First-principles data

formula & symmetry & functional & result \\
\hline
Ra₂BiCmO₆ & C2/m & r²SCAN & largest spin moment within a sphere 6.25 μB \\
Sr₂NiIrO₆ & P1 & r2SCAN+U & largest spin moment within a sphere 1.69 μB \\
V₂Co₂Au & P4/mbm & r²SCAN & largest spin moment within a sphere 0.93 μB; mean spin splitting in the top 1 eV of filled states 0.050 eV; mean spin splitting in the bottom 1 eV of empty states 0.051 eV; best other order less best altermagnet 5.2 meV per magnetic atom \\
Rb4Ce3ScTe8 & R-3m & r2SCAN+rVV10 & largest spin moment within a sphere 1.04 μB \\